Simulation summary

InGa2Te3 [Cm], sheet, 2 layers by rVV10 -> CBM depth below vacuum 4.21 eV
rhombohedral Pb2SeSn2Te3(10-10) [R-3m], 6.4-Å-thick slab by DFT (LDA) -> CBM depth below vacuum 4.54 eV